stannite Cu2ZnSiTe4 (space group I-42m, #121) by DFT-HSE06 → complexity factor of the holes in HSE06 0.9, hole mass in HSE06, in the lightest direction 0.41 mₑ, hole mass in HSE06, in the heaviest direction 0.45 mₑ, least vertical distance from the holes' band to the next, near its edge, in HSE06 0.05 eV, assured complexity factor of the holes in HSE06 0.9, assured density-of-states mass of the holes in HSE06 0.40 mₑ
Tb-Pd-Zn compound Tb4PdZn3 (space group P4/mmm, #123) by DFT-r2SCAN → energy of formation -0.53 eV/atom